First-principles data

Calculations on the (Ge_{C}–V_{C}) defect complex in cubic diamond (carbon) (charge -1, spin 1/2, about C2h symmetry, nucleus: C with 4 C at 1.52 to 1.55 Å, 2.44 Å from the atom with the most spin, mean of 4 alike) with r2SCAN on HSE06 geometries (remark: in a test radical the isotropic part was over 25% off the all-electron value) yield a carbon-13 contact hyperfine coupling of 10.1 MHz and a ¹³C anisotropic hyperfine parameter b (A∥ = a + 2b) of 2.10 MHz.
With r2SCAN, we obtain for the recoil ejection of O from the surface of clean Al(110) surface after addition of 8.9 O/nm² (PKA: outermost O with 2 O–Al bonds to the surface, direction: outward normal, cell: 0.90 nm², temperature: 0 K) an average O-Al bond length to the surface before the kick of 1.69 Å, a pre-kick Bader charge of the kicked O of -1.65 e and a pre-recoil average Bader net charge of the aluminum atoms bonded to it of 2.36 e.
With PBEsol on r2SCAN+rVV10 geometries, we obtain for a freestanding (101)-oriented tetragonal Hf0.5Zr0.5O2 (P42/nmc) thin film with a thickness of 6 cation layers (orientation referred to a 3.6 × 3.6 × 5.2 Å cell, alternate Hf and Zr planes, clean slab, 2 In replacing Hf and 1 O vacancy per 45 Å² lateral cell, dopants at the surface cation layer) (remark: the same calculation in r2SCAN+rVV10 missed its lab check; includes the doped film's leaving its phase; the doped film is only metastable with the dopants in the middle; includes a rearrangement of a face with the dopants in the middle) an In segregation energy from the middle of the slab, negative values favourable of -0.852 eV per In.
With r2SCAN+rVV10//rev-vdW-DF2, we obtain for Rh(CH2CHCH2)(CO)2 adsorbed on Rh(211) precovered with 7.5 O per nm² (1.07 nm² cell) (remark: the same calculation in rev-vdW-DF2 missed its lab check on clean surfaces; the layer rearranges into a higher form than its reference, and a lower one may exist; the slab's lower magnetic state isn't used; it binds differently on the clean surface) a ΔΔE_ads vs. clean surface (positive = weaker binding) of 1.90 eV.
With LAK on r2SCAN geometries, we obtain for a Zn atom (neighbours O at 1.90, 1.94 and 2.01 Å; nearest metal Ga at 2.86 Å; 1.89 Å from the defect) at an O vacancy holding one H (charge 0; as H on metal; the missing O was bonded to 1 Ga and 2 Zn; nearest metals Ga at 1.6 Å, Zn at 1.9 Å, Zn at 1.9 Å, Zn at 2.9 Å and Ga at 3.2 Å) in amorphous GaZnO_x (Ga/Zn = 1/5) (remark: not checked against measurements; a learned potential made the glass; it may ionize in a larger cell; the isotropic part lacks core polarization; this form is never the stable one in HSE06) a Fermi contact term a_iso for ⁶⁷Zn of 116 MHz, a smallest-magnitude principal value of the ⁶⁷Zn hyperfine tensor of 107 MHz, an intermediate-magnitude principal value of the ⁶⁷Zn hyperfine tensor of 109 MHz and a largest-magnitude principal component of the zinc-67 hyperfine interaction of 131 MHz.
With r2SCAN, we obtain for zirconium trialuminide (I4/mmm) (D0₂₃ type, shear strain on (001) along [010], other five stress components kept at zero) a shear force per unit deformed area at 1.4% shear strain of 1.30 GPa, a shear force per unit deformed area at 3.5% shear strain of 3.23 GPa, a shear force per unit deformed area at 7% shear strain of 6.31 GPa, a shear force per unit deformed area at 10.5% shear strain of 9.05 GPa, a shear force per unit deformed area at 14% shear strain of 11.2 GPa and a shear force per unit deformed area at 17.5% shear strain of 12.8 GPa.
Calculations on the reaction O-SiH2(NEt2)* + H2 → O-SiH3* + HNEt2 (co-reactant's ligand exchange; following O-H* + SiH2(NEt2)2 → O-SiH2(NEt2)* + HNEt2; the grafted Si is bonded to one O of the surface) on α-cristobalite SiO2(101) with 4.9 single silanols per nm² (1.63 nm² cell) with HSE06-D3(BJ)//r2SCAN+rVV10 (remark: r2SCAN+rVV10 missed its lab check on barriers; a lower path may exist) yield an E(TS) − E(adsorbed reactants) of 1.80 eV, a transition-state energy relative to the separated reactants of 1.73 eV, an activation barrier for the reverse reaction, starting from the adsorbed products of 1.46 eV and a maximum rise in energy from any state to a later one on the full reaction and desorption profile of 1.80 eV.
Calculations on the reaction Co(iPr-dad)2* → Co(CH3CH(CH3)NCHCNCH(CH3)CH3)(iPr-dad)* + H* on Si-terminated CoSi2(111) precovered with 0.7 iPr-dad per nm² (1.49 nm² cell, iPr-dad: 1,4-diisopropyl-1,4-diazabutadiene) with rev-vdW-DF2 (remark: this method missed its lab check on clean surfaces' barriers) yield a forward activation barrier from the adsorbed reactant of 0.95 eV and a transition-state destabilization relative to the clean surface, both energies referenced to the gas (positive = less stable) of 0.39 eV.
With B3LYP-D4/C-PCM, we obtain for the 2nd TS of Mo-O scission in MoO3 wet etching (etchant HF, water solvent, cluster model MoO2(OH)-OMoO2OH) (2 further explicit waters, etchant at 1 mol/L, a path on which the metal first binds the new group; at this point: Mo-O breaks and H transfer) a molybdenum–oxygen separation along the bond to the leaving group of 3.098 Å and a magnitude of the imaginary vibrational frequency of 110 1/cm.
Calculations on SiF3I* → SiF2I* + F* on the Ni/Si-terminated NiSi(010) surface (lattice parameters b < a < c) with RPBE//rev-vdW-DF2 (remark: not checked against measurements) yield an energy of reaction with all species adsorbed separately of -0.76 eV.
With DD-PBE0 on HSE06 geometries, we obtain for Be on Si's site next to Cl on C's site in 4H-SiC (P63mc) (4H polytype, charge 0, spin 1/2, on the hexagonal site of C and the quasi-cubic site of Si, about C1 symmetry, nucleus: Cl with 3 Si at 2.21 to 2.50 Å and 1 Be at 2.23 Å, part of the defect, 2.5 Å from the atom with the most spin) a ∫(ρ↑ − ρ↓) dV over the atom's Voronoi cell of 0.020 electrons.
Calculations on the (As_{Ga}–Ga_{As}) defect complex in gallium arsenide (charge -1, spin 1/2, about C3v symmetry, nucleus: Ga with 4 As at 2.45 to 2.46 Å, 6.11 Å from the atom with the most spin, mean of 6 alike) with r2SCAN on HSE06 geometries (remark: this charge is never the stable one) yield a ∫(ρ↑ − ρ↓) dV over the atom's Voronoi cell of 0.010 electrons.